Q: What does r2SCAN meta-GGA give for Al3 Nb12 V1 [Pmmm]?
A: The n(Nb 4d) per atom summed over filled states is 4.3, the mean energy of the filled niobium 4d states measured from the Fermi level is -1.82 eV, the n(V 3d) per atom summed over filled states is 3.8, the mean energy of the filled vanadium 3d states measured from the Fermi level is -1.26 eV, the n(Al 3p) per atom summed over filled states is 2.2 and the mean energy of the filled aluminum 3p states measured from the Fermi level is -2.43 eV.

Task: estimate the r2SCAN+U result for Fe3 Mg1 O12 P3 [P1].
Answer: n(Fe 3d) per atom summed over filled states 6.0, Fe 3d-band center vs. VBM (occupied states) -4.65 eV, n(P 3p) per atom summed over filled states 1.0, P 3p-band center vs. VBM (occupied states) -6.95 eV, n(O 2p) per atom summed over filled states 5.1 and O 2p-band center vs. VBM (occupied states) -4.79 eV

Task: estimate the r2SCAN+U+rVV10 result for Cl6 Co2 Mg1 [C2/m].
Answer: n(Co 3d) per atom summed over filled states 7.2, Co 3d-band center vs. VBM (occupied states) -2.94 eV, n(Cl 3p) per atom summed over filled states 5.6 and Cl 3p-band center vs. VBM (occupied states) -2.06 eV

Task: estimate the r2SCAN meta-GGA result for Au3 Pd12 Ta1 [P4/mmm].
Answer: n(Ta 5d) per atom summed over filled states 3.6, mean energy of the filled tantalum 5d states measured from the Fermi level -3.49 eV, n(Pd 4d) per atom summed over filled states 9.3, mean energy of the filled palladium 4d states measured from the Fermi level -2.57 eV, n(Au 5d) per atom summed over filled states 9.7 and mean energy of the filled gold 5d states measured from the Fermi level -3.97 eV

Q: What does r2SCAN meta-GGA give for Cd1 Li6 Pb1 [R-3m]?
A: The n(Cd 4d) per atom summed over filled states is 10, the mean energy of the filled cadmium 4d states measured from the Fermi level is -9.04 eV, the n(Pb 6s) per atom summed over filled states is 1.7, the mean energy of the filled lead 6s states measured from the Fermi level is -8.54 eV, the n(Pb 6p) per atom summed over filled states is 4.0 and the mean energy of the filled lead 6p states measured from the Fermi level is -1.62 eV.

Q: What does r2SCAN meta-GGA give for PdGaSn [F-43m]?
A: The n(Sn 5s) per atom summed over filled states is 1.3, the mean energy of the filled tin 5s states measured from the Fermi level is -7.58 eV, the n(Sn 5p) per atom summed over filled states is 2.4 and the mean energy of the filled tin 5p states measured from the Fermi level is -3.55 eV.

Q: What does r2SCAN meta-GGA give for F1 O4 Pa1 Si1 [C2/m]?
A: The n(O 2p) per atom summed over filled states is 4.8, the O 2p-band center vs. VBM (occupied states) is -2.34 eV, the n(F 2p) per atom summed over filled states is 5.4 and the F 2p-band center vs. VBM (occupied states) is -3.20 eV.

Q: What does r2SCAN meta-GGA give for As3 P1 Sc8 Te4 [R-3m]?
A: The n(Sc 3d) per atom summed over filled states is 1.9, the mean energy of the filled scandium 3d states measured from the Fermi level is -2.91 eV, the n(As 4s) per atom summed over filled states is 1.6, the mean energy of the filled arsenic 4s states measured from the Fermi level is -11.54 eV, the n(As 4p) per atom summed over filled states is 4.1 and the mean energy of the filled arsenic 4p states measured from the Fermi level is -3.44 eV.

Task: estimate the r2SCAN meta-GGA result for As1 Ge1 Mo1 [C2/m].
Answer: n(As 4s) per atom summed over filled states 1.6, mean energy of the filled arsenic 4s states measured from the Fermi level -11.19 eV, n(As 4p) per atom summed over filled states 3.3 and mean energy of the filled arsenic 4p states measured from the Fermi level -3.67 eV

Q: What does r2SCAN meta-GGA give for La1 Mg4 Pt1 [Pmma]?
A: The n(La 5d) per atom summed over filled states is 2.8, the mean energy of the filled lanthanum 5d states measured from the Fermi level is -1.45 eV, the n(La 4f) per atom summed over filled states is 0.1, the mean energy of the filled lanthanum 4f states measured from the Fermi level is -1.31 eV, the n(Pt 5d) per atom summed over filled states is 9.4 and the mean energy of the filled platinum 5d states measured from the Fermi level is -3.53 eV.

Q: What does r2SCAN+rVV10 give for Te4 V1 [P4/mcc]?
A: The n(V 3d) per atom summed over filled states is 3.9, the V 3d-band center vs. VBM (occupied states) is -1.59 eV, the n(Te 5s) per atom summed over filled states is 1.9, the Te 5s-band center vs. VBM (occupied states) is -11.22 eV, the n(Te 5p) per atom summed over filled states is 4.1 and the Te 5p-band center vs. VBM (occupied states) is -2.93 eV.

Task: estimate the r2SCAN meta-GGA result for Au1 C1 Sc3 [I4/mcm].
Answer: n(Sc 3d) per atom summed over filled states 1.8, mean energy of the filled scandium 3d states measured from the Fermi level -1.93 eV, n(Au 5d) per atom summed over filled states 9.6, mean energy of the filled gold 5d states measured from the Fermi level -4.77 eV, n(C 2p) per atom summed over filled states 3.6 and mean energy of the filled carbon 2p states measured from the Fermi level -2.28 eV

Q: What does r2SCAN meta-GGA give for Co4 Mg1 Sc5 [P4/mmm]?
A: The n(Sc 3d) per atom summed over filled states is 2.0, the mean energy of the filled scandium 3d states measured from the Fermi level is -1.58 eV, the n(Co 3d) per atom summed over filled states is 7.9 and the mean energy of the filled cobalt 3d states measured from the Fermi level is -1.71 eV.

Task: estimate the r2SCAN meta-GGA result for Co2 In3 La3 [P-62m].
Answer: n(La 5d) per atom summed over filled states 2.3, mean energy of the filled lanthanum 5d states measured from the Fermi level -1.89 eV, n(La 4f) per atom summed over filled states 0.2, mean energy of the filled lanthanum 4f states measured from the Fermi level -1.16 eV, n(Co 3d) per atom summed over filled states 7.7 and mean energy of the filled cobalt 3d states measured from the Fermi level -2.11 eV

Task: estimate the r2SCAN+rVV10 result for Ba2 Br1 N1 [R-3m].
Answer: n(Ba 5p) per atom summed over filled states 6.0, Ba 5p-band center vs. VBM (occupied states) -12.64 eV, n(N 2p) per atom summed over filled states 4.8, N 2p-band center vs. VBM (occupied states) -0.50 eV, n(Br 4p) per atom summed over filled states 5.7 and Br 4p-band center vs. VBM (occupied states) -4.18 eV

Task: estimate the r2SCAN meta-GGA result for zirconium carbosulfide MAX phase.
Answer: n(Zr 4d) per atom summed over filled states 2.9, mean energy of the filled zirconium 4d states measured from the Fermi level -3.67 eV, n(C 2p) per atom summed over filled states 3.3, mean energy of the filled carbon 2p states measured from the Fermi level -3.59 eV, n(S 3p) per atom summed over filled states 4.6 and mean energy of the filled sulfur 3p states measured from the Fermi level -5.21 eV

Q: What does r2SCAN meta-GGA give for As3 Ge3 Ti10 [P-62m]?
A: The n(As 4s) per atom summed over filled states is 1.5, the mean energy of the filled arsenic 4s states measured from the Fermi level is -12.37 eV, the n(As 4p) per atom summed over filled states is 3.8 and the mean energy of the filled arsenic 4p states measured from the Fermi level is -4.47 eV.

Q: What does r2SCAN+rVV10 give for InTeSe [P21/c]?
A: The n(In 5s) per atom summed over filled states is 1.1, the In 5s-band center vs. VBM (occupied states) is -6.01 eV, the n(In 5p) per atom summed over filled states is 1.6, the n(Te 5s) per atom summed over filled states is 1.8, the Te 5s-band center vs. VBM (occupied states) is -10.67 eV and the n(Te 5p) per atom summed over filled states is 4.3.

Q: What does r2SCAN meta-GGA give for Gd2 Pd3 Pt1 Sn2 [P3m1]?
A: The n(Gd 5d) per atom summed over filled states is 2.0, the mean energy of the filled gadolinium 5d states measured from the Fermi level is -2.69 eV, the n(Gd 4f) per atom summed over filled states is 7.1, the mean energy of the filled gadolinium 4f states measured from the Fermi level is -5.31 eV, the n(Pd 4d) per atom summed over filled states is 9.3 and the mean energy of the filled palladium 4d states measured from the Fermi level is -3.26 eV.

Task: estimate the r2SCAN meta-GGA result for La1 Pd1 Pt2 Sn3 Y2 [Amm2].
Answer: n(Pd 4d) per atom summed over filled states 9.2, mean energy of the filled palladium 4d states measured from the Fermi level -3.82 eV, n(Pt 5d) per atom summed over filled states 9.0, mean energy of the filled platinum 5d states measured from the Fermi level -3.55 eV, n(Sn 5s) per atom summed over filled states 1.4 and mean energy of the filled tin 5s states measured from the Fermi level -7.83 eV

Task: estimate the r2SCAN meta-GGA result for CrCo5As [P4/mmm].
Answer: n(As 4p) per atom summed over filled states 3.9 and mean energy of the filled arsenic 4p states measured from the Fermi level -5.09 eV

Task: estimate the r2SCAN+rVV10 result for Br4 Cs1 Re1 [Pbca].
Answer: n(Cs 5p) per atom summed over filled states 6.0, Cs 5p-band center vs. VBM (occupied states) -7.27 eV, n(Re 5d) per atom summed over filled states 5.4, Re 5d-band center vs. VBM (occupied states) -3.03 eV, n(Br 4p) per atom summed over filled states 5.4 and Br 4p-band center vs. VBM (occupied states) -2.31 eV

Q: What does r2SCAN meta-GGA give for HfOsGe [P-62m]?
A: The n(Ge 4p) per atom summed over filled states is 3.0 and the mean energy of the filled germanium 4p states measured from the Fermi level is -4.35 eV.

Task: estimate the r2SCAN meta-GGA result for Sc6RuGe2 [P-62m].
Answer: n(Sc 3d) per atom summed over filled states 1.8, mean energy of the filled scandium 3d states measured from the Fermi level -1.74 eV, n(Ru 4d) per atom summed over filled states 7.5, mean energy of the filled ruthenium 4d states measured from the Fermi level -2.43 eV, n(Ge 4s) per atom summed over filled states 1.5 and mean energy of the filled germanium 4s states measured from the Fermi level -8.69 eV

Task: estimate the r2SCAN meta-GGA result for Mn2 Ta1 Ti3 [P4/mmm].
Answer: n(Ti 3d) per atom summed over filled states 2.9, mean energy of the filled titanium 3d states measured from the Fermi level -1.66 eV, n(Ta 5d) per atom summed over filled states 4.2, mean energy of the filled tantalum 5d states measured from the Fermi level -1.69 eV, n(Mn 3d) per atom summed over filled states 6.0 and mean energy of the filled manganese 3d states measured from the Fermi level -1.59 eV

Q: What does r2SCAN+rVV10 give for Rb2In2As3 [C2/m]?
A: The n(Rb 4p) per atom summed over filled states is 6.0, the mean energy of the filled rubidium 4p states measured from the Fermi level is -12.45 eV, the n(In 5s) per atom summed over filled states is 1.1, the mean energy of the filled indium 5s states measured from the Fermi level is -6.49 eV, the n(In 5p) per atom summed over filled states is 1.7 and the n(As 4s) per atom summed over filled states is 1.6.

Q: What does r2SCAN+rVV10 give for C13H12Br2N4OZn [P-1]?
A: The n(Zn 3d) per atom summed over filled states is 10, the Zn 3d-band center vs. VBM (occupied states) is -5.11 eV, the n(C 2p) per atom summed over filled states is 2.6, the C 2p-band center vs. VBM (occupied states) is -5.39 eV, the n(O 2p) per atom summed over filled states is 4.7 and the O 2p-band center vs. VBM (occupied states) is -3.45 eV.

Q: What does r2SCAN meta-GGA give for Pd14 Sn1 Y1 [P4/mmm]?
A: The n(Y 4d) per atom summed over filled states is 1.9, the mean energy of the filled yttrium 4d states measured from the Fermi level is -3.12 eV, the n(Pd 4d) per atom summed over filled states is 9.3, the mean energy of the filled palladium 4d states measured from the Fermi level is -2.50 eV, the n(Sn 5s) per atom summed over filled states is 1.3 and the mean energy of the filled tin 5s states measured from the Fermi level is -8.23 eV.

Task: estimate the r2SCAN+rVV10 result for RbSrCl3 [Pnma].
Answer: n(Rb 4p) per atom summed over filled states 6.0, Rb 4p-band center vs. VBM (occupied states) -8.06 eV, n(Cl 3p) per atom summed over filled states 5.8 and Cl 3p-band center vs. VBM (occupied states) -0.60 eV

Q: What does r2SCAN+U give for Co3 Cu3 O12 Te2 [I213]?
A: The n(Te 5p) per atom summed over filled states is 1.3, the Te 5p-band center vs. VBM (occupied states) is -6.32 eV, the n(O 2p) per atom summed over filled states is 5.1 and the O 2p-band center vs. VBM (occupied states) is -3.52 eV.

Task: estimate the r2SCAN meta-GGA result for K2 O3 Ru1 [P63/m].
Answer: n(K 3p) per atom summed over filled states 6.0, K 3p-band center vs. VBM (occupied states) -13.04 eV, n(Ru 4d) per atom summed over filled states 5.9, Ru 4d-band center vs. VBM (occupied states) -3.36 eV, n(O 2p) per atom summed over filled states 4.9 and O 2p-band center vs. VBM (occupied states) -3.49 eV

Task: estimate the r2SCAN meta-GGA result for C2 Cr1 La1 Mn1 [I-4m2].
Answer: n(La 5d) per atom summed over filled states 2.0, n(La 4f) per atom summed over filled states 0.2, mean energy of the filled lanthanum 4f states measured from the Fermi level -1.87 eV, n(Cr 3d) per atom summed over filled states 5.0, mean energy of the filled chromium 3d states measured from the Fermi level -2.62 eV and n(Mn 3d) per atom summed over filled states 5.6